Calculated properties

| Crystal | Symmetry | System | Method | Remark | Result |
|---|---|---|---|---|---|
| hybrid organosilica glass (SiCOH) with CH2 substituted for one in four bridging oxygens (simulation cell Si32C16O48H32) | - | reaction Si-O + H2O → Si-OH + H-O of one molecule with one Si-O bond, one site picked for a low-lying TS, d(Si–O) = 1.63 Å, ∠Si–O–Si = 138°, attacked Si bound to 3 O + 1 C, leaving O to 2 Si | r²SCAN on r²SCAN+rVV10 geometries | the same calculation in r2SCAN+rVV10 missed its lab check on reaction energies; the glass is a bond-switching model | energy of the product minus that of the free molecule plus the empty glass -0.09 eV |
| elementary step SiClI3* + * → SiClI2* + I* on tetragonal MoSi2(112) with Si termination | - | - | RPBE//rev-vdW-DF2 | the saddle is mainly another motion than the bond's breaking; further bonds break past the saddle | ETS − E(gas-phase reactant) -0.50 eV |
| beta-Ga2O3 | C2/m | interstitial Ni, in the growth that favours it most, with chemical potentials relative to the elements of 0 eV for Ni | r²SCAN with HSE06 band edges | a lower state may be missing; not checked against measurements | formation energy (charge +2, Fermi level at VBM) -2.65 eV; formation energy (charge +1, Fermi level at VBM) -0.17 eV; formation energy (charge 0, Fermi level at VBM) 3.35 eV; formation energy for EF in the middle of the band gap 1.54 eV |
| clean CoSi2(111) with the surface stacking sequence Si/Co/Si | - | surface Si atom (bonded to H, 3 Co and 2 Si; level with the adsorbate-free surface's top heavy atom) beside reacted trisilylamine (split into H7NSi3 (on Co and Si), H (on Co) and H (on Co and Si)), at a coverage of 0.91/nm² | r²SCAN ΔSCF on r²SCAN+rVV10 geometries | its lab check passed, but had no case like this; other products may be lower | BE(Si 2p3/2) relative to the Fermi edge with single-line experimental calibration 99.19 eV; Si 2p3/2 CLS relative to the substrate component -0.20 eV; Si 2p3/2 core-level shift excluding final-state screening, relative to the same line of the substrate -0.04 eV; relaxation contribution to the Si 2p3/2 chemical shift with respect to the substrate peak -0.16 eV |
| an adlayer of atomic Si on Rh(111) | - | 1.01 nm² cell | rev-vdW-DF2 | - | average formation energy per adsorbate at a coverage of 13.9 nm⁻², relative to gas-phase SiH4 and H2 -1.07 eV; average formation energy per adsorbate at a coverage of 15.9 nm⁻², relative to gas-phase SiH4 and H2 -0.95 eV |
| Ru(0001) with 1.0 Cl per nm² on its terrace | - | etch step *RuCl + *Cl → RuCl2(g) (the Ru is an adatom, and takes Cl from the terrace), 1.01 nm² cell | r²SCAN+rVV10 | the open-shell product is less sure | ZPE correction to ΔEr to the separated products -0.05 eV |
| IGZO | P2/m, no. 10 | zinc-on-gallium antisite adjacent to nitrogen at the oxygen position, Ga and Zn ordered in rows, charge +1, spin 1/2, on the O site with 2 Ga and 2 Zn at a mean 1.99 Å, about Cs symmetry, nucleus: Ga with 3 O at 1.84 Å and 1 N at 1.88 Å, 1.88 Å from the atom with the most spin | HSE06 | this charge is never the stable one; the isotropic part lacks core polarization | principal value of A(⁶⁹Ga) closest to zero -70.6 MHz; intermediate-magnitude principal value of the ⁶⁹Ga hyperfine tensor -76.4 MHz; ⁶⁹Ga A-tensor eigenvalue of largest magnitude -77.8 MHz |
| solid Mo(C5H5)(CO)3H | - | molecular crystal, space group P21/c, 4 formula units per primitive cell | PBE0-D4//rev-vdW-DF2 | the same calculation in rev-vdW-DF2 missed its lab check on differences between like compounds; melting and decomposition are ignored; this method overstates metal-organics' vapor pressures, on average over tenfold | vapour pressure at 0 °C expressed as log₁₀(p/Pa) 0.9; vapour pressure at 25 °C expressed as log₁₀(p/Pa) 2.1; vapour pressure at 50 °C expressed as log₁₀(p/Pa) 3.1; vapour pressure at 100 °C expressed as log₁₀(p/Pa) 4.8; solid–vapour equilibrium temperature at 1 Torr 298 K |
| a 4-layer stack of H-MoTe2 in AbA CaC AbA BcB stacking | - | sites lettered from the bottom, anions in capitals | LDA | not checked against measurements; the LDA lacks long-range dispersion | Eb per interface 13.61 meV/Å^2 |
| SiCl3 adsorbed on Mo(111) | - | - | optB88-vdW//rev-vdW-DF2 | the same calculation in rev-vdW-DF2 missed its lab check; some starts fell apart, so it may be short-lived | E_f [HCl(g)/SiH4(g)/H2(g) reference] -5.11 eV |
| the gas-phase dissociative ionization e⁻ + B(NMe2)2 → B(NMe2)⁺ + NMe2 + 2 e⁻ | - | - | PBE0-D3(BJ)//ωB97X-D3(BJ) | not checked against measurements | thermochemical reaction threshold ΔE(0 K) 11.62 eV |
| gaseous Zr(allyl)Cl3 | - | name: (allyl)trichlorozirconium | r²SCAN-D4//ωB97X-D3(BJ) | not checked against measurements | IP_vert 8.82 eV; adiabatic ionization potential 8.26 eV; vertical electron affinity EA_v 0.99 eV; adiabatic electron affinity 1.61 eV; E(neutral) − E(anion) at the anion's equilibrium geometry 2.03 eV |
| a-In–Ga–Zn–O with cation ratio In:Ga:Zn = 1:2:1 | - | Zn atom (bonded to 4 O; 2.47 Å from the defect) at interstitial H (charge -1; as a hydroxyl; nearest metals Ga at 2.4 Å, Zn at 2.5 Å, Zn at 2.5 Å, In at 2.6 Å and Ga at 2.8 Å) | r²SCAN | not checked against measurements; a learned potential made the glass; metals trap two of the electrons, and in HSE06 such forms are almost never as stable as charge +1; without the cell's charged background, about 0.2 eV higher per unit of positive charge; with the core hole its sign may differ | Zn 1s BE shift (initial state only) vs. mean Zn BE of the defect-free film 0.29 eV; initial-state contribution to the Zn 1s binding energy shift, referenced to the same atom with no defect present -0.03 eV |
| overlayer of SiH3 on Si-terminated NiSi2(111) | - | simulation cell of 1.15 nm² in the surface plane | rev-vdW-DF2 | - | work function at an adsorbate density of 0.9 nm⁻² 4.71 eV; mean Bader partial charge summed over each adsorbate, at 0.9 adsorbates per square nanometer 0.10 e; work function at an adsorbate density of 2.6 nm⁻² 4.65 eV; mean Bader partial charge summed over each adsorbate, at 2.6 adsorbates per square nanometer 0.10 e; work function at an adsorbate density of 4.3 nm⁻² 4.71 eV; mean Bader partial charge summed over each adsorbate, at 4.3 adsorbates per square nanometer 0.09 e |
| transformation of Si(NH2)4 plus H2O into NH3 plus Si(OH)(NH2)3 under aqueous conditions | - | 1 M undissociated species in pure water, implicit solvent only | PBE0-D3(BJ)/SMD//B3LYP-D4 | checked against only a few measurements | free energy of reaction ΔGr (T = 25 °C) -48.8 kJ/mol |
| β-Si3N4(0001) with 6.0 NH2 and 6.0 NH per nm² | - | band of the bend of NH bonded to two Si (mixed with the antisymmetric Si-N stretch of NH bonded to two Si; one mode per cell) at the reacting site after the step N-H* + Hf(NEtMe)4 → N-Hf(NEtMe)3* + HNEtMe, 1.5 nm² cell | r²SCAN+rVV10 | such values missed their lab check in r2SCAN+rVV10; the product may have lower forms | ν̃_harm 1155 cm⁻¹; harmonic frequency with H replaced by D 1044 cm⁻¹ |
| monoclinic ZrO2 | P21/c | Cu on Zr's site | r²SCAN | this charge state isn't settled | net atomic charge of Cu from Bader analysis, defect charge state -1 1.45 e |
| nitrided SiO2 film on a 4H-SiC(11-20) substrate | - | Si dangling bond (backed by two C and one N) (charge -1; 0.4 Å into the 4H-SiC from the interface; nearest its centre are Si at 0.0 Å, N at 1.9 Å and C at 2.0 Å) in a stack | PBEsol on HSE06 geometries | atoms' shifts narrowly missed their lab check; one small model of the interface | initial-state C 1s XPS shift produced by the defect at a single atomic site 3.8 Å from its center -0.44 eV; initial-state N 1s XPS shift produced by the defect at a single atomic site 3.8 Å from its center -0.44 eV |
| amorphous SiO2 after drying, with exposed, strained Si and a free OH coverage of 1.4 per nm² | - | reaction PH2(tBu) → PH2* + tBu* (opening one of the surface's Si-O bonds; PH2(tBu) = (tert-butyl)phosphine), lateral cell area: 1.45 nm² | ωB97M-V//r²SCAN+rVV10 | not checked against measurements; one patch of a glass that a learned potential made; the slab has a lower form | E(adsorbed products) − E(separated reactants), with the surface annealed -0.95 eV |
| L12 scandium trialuminide | Pm-3m, no. 221 | cadmium at the aluminum position | RPBE | not checked against measurements | Ω_rel 6.4 Å³; min. slope of formation energy vs. (001) in-plane biaxial tensile strain across orientational variants of the defect -61 meV/%; maximum dE_f/dε over defect orientations for biaxial tensile strain in the (001) plane -47 meV/%; lowest slope of formation energy vs. tensile strain among defect orientations, uniaxial stress along [100] -25 meV/%; strain sensitivity of the defect formation energy under [100] uniaxial tensile stress, signed maximum over orientations -14 meV/% |
| ZrRhGe | Pnma, no. 62 | after r2SCAN structural relaxation, unit cell with b < a < c | r²SCAN + Boltzmann transport with a constant mean free path | this method missed its lab check; the bands' parts of the mean Hall coefficient nearly cancel, so unequal scattering could change even its sign | apparent carrier concentration from the magnitude of the mean Hall coefficient at 295 K 7.83 ×10²² cm⁻³; ratio of Hall mobility to mean free path (in nm) at 295 K 0.468 cm²/Vs |
| a-TiO2 (4.1 OH/nm²) | - | reaction [C5H5N]H* + HfCl4 → [C5H5N]HfCl3* + HCl at a full inhibitor layer of pyridine (bound by pyridine + H* → C5H6N*; 1.4 per nm²), lateral cell area: 1.46 nm² | HSE06-D3(BJ)//r²SCAN+rVV10 | not checked against measurements; one patch of a glass that a learned potential made; the reference layer relaxed to a lower form | ΔEr for non-interacting reactants going to non-interacting products -1.26 eV |
| polar orthorhombic (Pca21) Hf0.5Zr0.5O2 with Ce on 6.25% of the cation sites | - | (111) film, -3% epitaxial strain, one Hf15Zr15Ce2O64 SQS supercell | r²SCAN+rVV10 | - | ρ 8.443 g/cm³; effective frequency of the polar phonons 314 cm⁻¹ |
| monoclinic hafnium oxide | - | fluorine interstitial defect adjacent to tin at the hafnium position, charge -1, atom: F with 3 Hf at 2.13 to 2.66 Å and 7 O at 2.26 to 2.71 Å, part of the defect | r²SCAN ΔSCF | such values missed their lab check, which had only other elements | F 1s binding energy minus that of fluorine substituting for oxygen in charge state +1 -2.35 eV; F 1s initial-state CLS vs. F_O (q = +1) -2.15 eV; core-hole screening contribution to the F 1s binding-energy shift with respect to substitutional F_O with charge +1 -0.20 eV |
| (Lu, Nb) co-doped monoclinic ZrO2 (P21/c) with 3.12% Lu and 3.12% Nb on the cation sites | - | σ = 0, single SQS configuration, Zr30LuNbO64 | r²SCAN+rVV10 | - | ρ 5.973 g/cm³; effective frequency of the polar phonons 346 cm⁻¹ |
| Ni(111): Zn(C2H5)(acac)* -> Zn(C2H5)* + acac* | - | acac: acetylacetonate | optB88-vdW//rev-vdW-DF2 | this method puts whole depositions too far uphill | energy of reaction with all species adsorbed separately -0.10 eV |
| Si2N2O | Cmc21 | F on O's site next to a vacancy of O, charge +1, atom: F with 2 Si at 1.78 to 1.79 Å, part of the defect | PBEsol ΔSCF on r²SCAN geometries | such values missed their lab check, which had only other elements | F 1s binding energy minus that of fluorine substituting for oxygen in charge state +1 -0.03 eV |
| CH4* on Al-terminated Al3Ti(110) | - | - | rev-vdW-DF2 | - | zero-point energy change on adsorption (ΔZPE) 0.02 eV; Bader net charge Q_ads -0.03 e; adsorbate-induced work function change, one adsorbate per 1.4 nm² -0.03 eV; highest-frequency harmonic mode of the adsorbate 3053 cm⁻¹ |
| gaseous AlMe2(OSiMe3) | - | name: dimethyl(trimethylsiloxo)aluminium | binary-encounter-Bethe (BEB) theory on Hartree-Fock orbitals with an ωB97M-V threshold | not checked against measurements | maximum total electron-impact ionization cross section 21.7 Å²; position of the maximum in the electron ionisation cross-section 73 eV |
| amorphous In-Ga-Zn oxide (In:Ga:Zn = 1:1:2) | - | O atom (neighbours Zn at 1.92 Å (which has 4 O), Zn at 1.97 Å (6 O), In at 2.12 Å (5 O), Ga at 2.17 Å (6 O); 2.95 Å from the defect) at an O vacancy (charge 0; the missing O was bonded to 1 In, 1 Ga and 2 Zn; nearest metals Zn at 1.8 Å, Ga at 2.1 Å, In at 2.5 Å, Zn at 2.6 Å and Zn at 2.9 Å), 1 eV broadening, energy scale calibrated to ZnO's measured peak | LAK with a full core hole on r²SCAN geometries | not checked against measurements; a learned potential made the glass | O K-edge absorption cross section at the 1st of 3 peaks 1.15 Mb; σ_peak (O K-edge, 2nd of 3 peaks) 0.73 Mb; σ_peak (O K-edge XAS, peak 3 of 3) 0.46 Mb |
| single-atom F adsorbate on the mixed Al+Ni termination of NiAl(110) | - | - | rev-vdW-DF2 | - | d(F_ads–Al_surf), shortest 1.70 angstrom |
| polar Pca2_1 Hf0.5Zr0.5O2(001) slab between the (110) faces of two tungsten electrodes shorted together | - | 8 cation planes thick, ordered alloy, bcc W strained to fit the film, abrupt single-domain model, polarization counted from cubic fluorite, with 1/2 O removed and 1/2 N added for each outermost cation at its top interface, polarized toward the top interface | TASK on r²SCAN+rVV10 geometries | not checked against measurements | electron barrier shift ΔΦe at the upper interface (nonstoichiometric minus stoichiometric) -0.74 eV |